Se-doped β-Ga2O3 (C2/m, 4.17% of Ga sites substituted, 1.6×10²¹ cm⁻³) (periodic array of neutral dopants, site beside 4 O, at the undoped r2SCAN lattice, site symmetry m, no spin-orbit coupling) was studied in HSE06 on r2SCAN geometries (remark: not checked against measurements; another form is close in energy, and other methods may prefer it), where its computed mean energy of the minority-spin Se p level in the gap relative to the VBM equals 4.17 eV, its computed bottom of the Se p in-gap level in the minority-spin channel, referenced to the valence band maximum equals 4.13 eV, its computed minority-spin Se p gap-level top, E − E_VBM equals 4.20 eV, its filling of the minority-spin selenium p level in the gap equals 0.0 % and its share on Se of the minority-spin Se p level in the gap equals 56 %.